With ωB97M-V without VV10//ωB97X-D3(BJ), we obtain for gaseous YFCl2 (name: dichlorofluoroyttrium) (remark: not checked against measurements) a mean static electronic polarizability of 9.32 Å³.

With ωB97M-V without VV10//ωB97X-D3(BJ), we obtain for gaseous SiI(NMe2) (name: (dimethylamido)iodosilicon) (remark: not checked against measurements) a mean static electronic polarizability of 15.4 Å³.

With ωB97M-V without VV10//ωB97X-D3(BJ), we obtain for gaseous SO2F (name: fluorodioxosulfur) (remark: not checked against measurements) a mean static electronic polarizability of 4.32 Å³.

Calculations on gaseous TiCl2Br (name: bromodichlorotitanium) with ωB97M-V without VV10//ωB97X-D3(BJ) (remark: not checked against measurements) yield a mean static electronic polarizability of 12.6 Å³.

Calculations on gaseous Ru(CO)5 (name: pentacarbonylruthenium) with ωB97M-V without VV10//ωB97X-D3(BJ) (remark: not checked against measurements) yield a mean static electronic polarizability of 16.6 Å³.

With ωB97M-V without VV10//ωB97X-D3(BJ), we obtain for gaseous OsH (name: osmium monohydride) (remark: not checked against measurements) a mean static electronic polarizability of 7.64 Å³.

Calculations on gaseous ZnCl(NMe2) (name: chloro(dimethylamido)zinc) with ωB97M-V without VV10//ωB97X-D3(BJ) (remark: not checked against measurements) yield a mean static electronic polarizability of 11.0 Å³.

Calculations on gaseous Te(SMe)2 (name: bis(methanethiolato)tellurium) with ωB97M-V without VV10//ωB97X-D3(BJ) (remark: not checked against measurements) yield a mean static electronic polarizability of 16.7 Å³.

Calculations on gaseous Al(CF3) (name: (trifluoromethyl)aluminium) with ωB97M-V without VV10//ωB97X-D3(BJ) (remark: not checked against measurements) yield a mean static electronic polarizability of 8.20 Å³.

With ωB97M-V without VV10//ωB97X-D3(BJ), we obtain for gaseous Al(SiH3) (name: (silyl)aluminium) (remark: not checked against measurements) a mean static electronic polarizability of 12.1 Å³.

Calculations on gaseous RuCl2(CO) (name: carbonyldichlororuthenium) with ωB97M-V without VV10//ωB97X-D3(BJ) (remark: not checked against measurements) yield a mean static electronic polarizability of 12.1 Å³.

Calculations on gaseous Si(O)HBr (name: bromohydridooxosilicon) with ωB97M-V without VV10//ωB97X-D3(BJ) (remark: not checked against measurements) yield a mean static electronic polarizability of 7.32 Å³.

With ωB97M-V without VV10//ωB97X-D3(BJ), we obtain for gaseous GeO(OH) (name: hydroxooxogermanium) (remark: not checked against measurements) a mean static electronic polarizability of 6.40 Å³.

With ωB97M-V without VV10//ωB97X-D3(BJ), we obtain for gaseous SiF3(NHtBu) (name: (tert-butylamino)trifluorosilane) (remark: not checked against measurements) a mean static electronic polarizability of 11.8 Å³.

With ωB97M-V without VV10//ωB97X-D3(BJ), we obtain for gaseous RuH (name: ruthenium monohydride) (remark: not checked against measurements) a mean static electronic polarizability of 7.02 Å³.

Calculations on gaseous ZrCl3Br (name: bromotrichlorozirconium) with ωB97M-V without VV10//ωB97X-D3(BJ) (remark: not checked against measurements) yield a mean static electronic polarizability of 15.4 Å³.

Calculations on gaseous WCl5(C2H4) (name: pentachloro(ethylene)tungsten) with ωB97M-V without VV10//ωB97X-D3(BJ) (remark: not checked against measurements) yield a mean static electronic polarizability of 21.8 Å³.

Calculations on gaseous Ta(SiH3)Cl4 (name: tetrachloro(silyl)tantalum) with ωB97M-V without VV10//ωB97X-D3(BJ) (remark: not checked against measurements) yield a mean static electronic polarizability of 19.7 Å³.

With ωB97M-V without VV10//ωB97X-D3(BJ), we obtain for gaseous MgCp2 (name: bis(cyclopentadienyl)magnesium) (remark: not checked against measurements) a mean static electronic polarizability of 18.0 Å³.

With ωB97M-V without VV10//ωB97X-D3(BJ), we obtain for gaseous Ga(OAc)3 (name: tris(acetato)gallium) (remark: not checked against measurements) a mean static electronic polarizability of 16.6 Å³.

Calculations on gaseous GeH2(NCMe) (name: (acetonitrile)dihydridogermanium) with ωB97M-V without VV10//ωB97X-D3(BJ) (remark: not checked against measurements) yield a mean static electronic polarizability of 11.2 Å³.

With ωB97M-V without VV10//ωB97X-D3(BJ), we obtain for gaseous MoCl2 (name: molybdenum dichloride) (remark: not checked against measurements) a mean static electronic polarizability of 10.7 Å³.

With ωB97M-V without VV10//ωB97X-D3(BJ), we obtain for gaseous SiCpH3 (name: (cyclopentadienyl)silane) (remark: not checked against measurements) a mean static electronic polarizability of 12.6 Å³.

With ωB97M-V without VV10//ωB97X-D3(BJ), we obtain for gaseous WCl5(OH) (name: pentachloro(hydroxo)tungsten) (remark: not checked against measurements) a mean static electronic polarizability of 19.6 Å³.

Calculations on gaseous MoOCl(NMe2) (name: chloro(dimethylamido)oxomolybdenum) with ωB97M-V without VV10//ωB97X-D3(BJ) (remark: not checked against measurements; a ground state's spin is unsure) yield a mean static electronic polarizability of 14.1 Å³.

Calculations on gaseous SiMe(OH) (name: hydroxo(methyl)silicon) with ωB97M-V without VV10//ωB97X-D3(BJ) (remark: not checked against measurements) yield a mean static electronic polarizability of 7.65 Å³.

Calculations on gaseous HfCpH2 (name: (cyclopentadienyl)dihydridohafnium) with ωB97M-V without VV10//ωB97X-D3(BJ) (remark: not checked against measurements) yield a mean static electronic polarizability of 15.3 Å³.

Calculations on gaseous Ta(NtBu)(NMe2)2 (name: (tert-butylimido)bis(dimethylamido)tantalum) with ωB97M-V without VV10//ωB97X-D3(BJ) (remark: not checked against measurements) yield a mean static electronic polarizability of 26.9 Å³.

With ωB97M-V without VV10//ωB97X-D3(BJ), we obtain for gaseous AlMe2 (name: dimethylaluminium) (remark: not checked against measurements) a mean static electronic polarizability of 10.5 Å³.

Calculations on gaseous Ti(NH2)(NMe2) (name: amido(dimethylamido)titanium) with ωB97M-V without VV10//ωB97X-D3(BJ) (remark: not checked against measurements; a structure keeps a stray imaginary mode) yield a mean static electronic polarizability of 15.9 Å³.

Calculations on gaseous Si(NH2)4 (name: tetraaminosilane) with ωB97M-V without VV10//ωB97X-D3(BJ) (remark: not checked against measurements) yield a mean static electronic polarizability of 9.05 Å³.

With ωB97M-V without VV10//ωB97X-D3(BJ), we obtain for gaseous NbF4(NHMe) (name: tetrafluoro(methylamido)niobium) (remark: not checked against measurements) a mean static electronic polarizability of 9.46 Å³.